Computed values

rock salt-type Al$_{0.75}$Sc$_{0.25}$N:In (12.5% of cations), stress-free, one quasi-random Al30Sc12In6N48 cell / HSE06 on r2SCAN+rVV10 geometries (remark: this method missed its lab check) / calculated energy gap (counting any defect levels): 3.04 eV
antipolar orthorhombic (Pbca) ZrO2 with Ce on 6.25% of the cation sites, clamped to the polar phase's (001) plane at +1% biaxial strain, in its own lowest orientation, one quasi-random Zr30Ce2O64 cell / HSE06 on r2SCAN+rVV10 geometries (remark: not checked against measurements) / calculated energy gap (counting any defect levels): 4.08 eV
ZnO in the wurtzite structure with 6.25% of its O atoms removed without charge compensation, stress-free, Zn48O45 cell, uniform polarization reversal through the layered hexagonal structure / HSE06 on r2SCAN+rVV10 geometries / calculated energy gap (at the transition state): 2.68 eV
wurtzite Al0.75Sc0.25N with Ga on 33.3% of the cation sites, stress-free, one quasi-random Al20Ga16Sc12N48 cell / r2SCAN+rVV10 (remark: the same calculation in HSE06 missed its lab check) / calculated energy gap (counting any defect levels): 3.66 eV
zinc blende AlN doped with 8.33% Er on the cation sites, stress-free, one quasi-random Al44Er4N48 cell / HSE06 on r2SCAN+rVV10 geometries (remark: this method missed its lab check; 4f levels left out) / calculated energy gap (counting any defect levels): 4.26 eV
5-layer stack of BN in Ab Bc Cb Ac Ca stacking, sites lettered from the bottom, anions in capitals / rev-vdW-DF2 (remark: not checked against measurements) / calculated energy gap: 4.10 eV
planar-constrained hexagonal h-AlN with 33.3% of the cations replaced by Lu, clamped to the wurtzite phase's (0001) plane at 0% biaxial strain, one quasi-random Al32Lu16N48 cell / LDA (remark: the same calculation in HSE06 missed its lab check) / calculated energy gap (counting any defect levels): 1.21 eV
tin-doped tetragonal-phase Hf$_{0.5}$Zr$_{0.5}$O$_2$ (P42/nmc), doping level 6.25% of cation sites, clamped to the polar phase's (001) plane at 0% biaxial strain, in its own lowest orientation, one quasi-random Hf15Zr15Sn2O64 cell / r2SCAN (remark: not checked against measurements) / calculated energy gap (counting any defect levels): 4.70 eV
wurtzite GaN with B on 16.7% of the cation sites, (0001) film at -1% biaxial strain, one quasi-random Ga40B8N48 cell / HSE06 on r2SCAN+rVV10 geometries (remark: this method missed its lab check) / calculated energy gap (counting any defect levels): 3.65 eV
Sn-alloyed anatase TiO$_2$ with 7 Sn on the Ti sublattice per 8 formula units, one quasi-random cell, stress-free, space group P-42m / HSE06 on r2SCAN+rVV10 geometries (remark: not checked against measurements) / calculated energy gap: 3.73 eV
R-stacked bilayer of trigonal prismatic MoS$_2$ with the top-layer anions directly above the bottom-layer metal atoms, under a vertical pressure of 2 GPa, sites lettered from the bottom, anions in capitals / HSE06 on r2SCAN+rVV10 geometries (remark: not checked against measurements) / calculated energy gap: 1.51 eV
polar o-ZrO$_2$ with 6.25% of the cations replaced by Si, (001) film at -2% biaxial strain, one quasi-random Zr30Si2O64 cell / r2SCAN+rVV10 (remark: not checked against measurements) / calculated energy gap (counting any defect levels): 4.18 eV
tetragonal polymorph of ZrO$_2$ (P42/nmc) with 12.5% of its cation sites taken by Lu and 12.5% by Nb, stress-free, one quasi-random Zr24Lu4Nb4O64 cell / HSE06 (remark: not checked against measurements) / calculated energy gap (counting any defect levels): 4.91 eV
perovskite LaLuO3, (001) film at -2% biaxial strain, space group P21/m / HSE06 on r2SCAN+rVV10 geometries (remark: not checked against measurements; 4f levels left out) / calculated energy gap: 6.53 eV
polar Pca2₁ phase of HfO$_2$ with 12.5 cat.% Sc and compensating vacancies on 3.12% of O sites, (111) film at +2% biaxial strain, one quasi-random Hf28Sc4O62 cell / HSE06 on r2SCAN+rVV10 geometries (remark: not checked against measurements) / calculated energy gap (counting any defect levels): 5.20 eV
rock-salt AlN co-doped with 4.17 at.% Ca and 4.17 at.% Ti (cation basis), stress-free, one quasi-random Al44Ca2Ti2N48 cell / LDA (remark: the same calculation in HSE06 missed its lab check) / calculated energy gap (counting any defect levels): 1.56 eV
180° domain boundary on (31-40) in wurtzite ZnO, an IDB* with a kink every 3½ cells, whose step moves those kinks, at +1% biaxial strain across the polar axis / HSE06 on r2SCAN+rVV10 geometries (remark: not checked against measurements; small changes of the gap are unreliable) / calculated energy gap (of a single domain, on the supercell's k-mesh): 2.52 eV / calculated energy gap (with the walls, on the supercell's k-mesh): 2.52 eV / ΔE$_v$ (relative to single domain): 0.02 eV / ΔE$_c$ relative to a single domain: 0.02 eV
Ge-doped monoclinic Hf$_{0.25}$Zr$_{0.75}$O$_2$ (P21/c) with 6.25% of cation sites substituted, stress-free, one quasi-random Zr23Hf7Ge2O64 cell / HSE06 on r2SCAN+rVV10 geometries (remark: not checked against measurements) / calculated energy gap (counting any defect levels): 5.21 eV
wurtzite BeO doped with 33.3% Zn on the cation sites, stress-free, one quasi-random Be32Zn16O48 cell / r2SCAN (remark: the same calculation in HSE06 missed its lab check) / calculated energy gap (counting any defect levels): 3.97 eV
antipolar orthorhombic (Pbca) Hf$_{0.5}$Zr$_{0.5}$O$_2$ doped with 12.5 cat.% Sb, charge-compensated by oxygen vacancies on 3.12% of the O sites, stress-free, one quasi-random Hf14Zr14Sb4O62 cell / r2SCAN (remark: not checked against measurements) / calculated energy gap (counting any defect levels): 2.59 eV
wurtzite BeO doped with 8.33% Zn on the cation sites, stress-free, one quasi-random Be44Zn4O48 cell / HSE06 (remark: this method missed its lab check) / calculated energy gap (counting any defect levels): 7.81 eV
polar Pca2₁ phase of Hf$_{0.5}$Zr$_{0.5}$O$_2$ with 6.25 cat.% La and compensating vacancies on 1.56% of O sites, clamped to the polar phase's (001) plane at 0% biaxial strain, in its own lowest orientation, one quasi-random Hf15Zr15La2O63 cell / HSE06 on r2SCAN+rVV10 geometries (remark: not checked against measurements) / calculated energy gap (counting any defect levels): 5.00 eV
zinc blende GaN co-doped with 2.08% Li and 4.17% Zr on the cation sites, stress-free, one quasi-random Ga45Zr2LiN48 cell / HSE06 on r2SCAN+rVV10 geometries (remark: this method missed its lab check) / calculated energy gap (counting any defect levels): 2.65 eV
wurtzite GaN doped with 16.7% Dy on the cation sites, stress-free, one quasi-random Ga40Dy8N48 cell / HSE06 on r2SCAN+rVV10 geometries (remark: this method missed its lab check; 4f levels left out) / calculated energy gap (counting any defect levels): 3.16 eV